DFT results

* TlCu₃Se₂, (100)-cut slab, with a thickness of about 14 Å: HSE12s ionization potential 4.44 eV
* K2PtH4 [P42/mnm], (100) surface, 8.3 Å film: HSE06 hybrid DFT ionization potential 5.47 eV